Formula, System, Method, Remark, Ground-state q_Bader(Hf) [e], "Bader charge on core-ionised Hf, counting the hole's positive charge [e]", Local spin moment m_s(Hf) in the ground state [Bohr magnetons], "on-site spin magnetic moment μ_s of Hf (XPS final state, with core hole) [Bohr magnetons]", Increase in the adsorbate's Bader electron population with the core hole (an overestimate of the charge transfer)
α-cristobalite SiO₂ (101) with silanol number α_OH = 4.9 nm⁻² (single silanols), "Hf atom (in C9H16HfN2; bonded to 2 N and 5 C, and to O of the surface) of the adsorbed product of the step O-Hf(C5H5)(NMe2)2* + H → O-Hf(C5H5)(NMe2)(NMeCH2)* + H2 (earlier: HfCp(NMe2)3 binds at O-H and loses NMe2 as HNMe2), coverage 0.61 per nm²", r²SCAN on r²SCAN+rVV10 geometries, the product may have lower forms, 2.31, 2.25, 0.16, 0.45, 0.18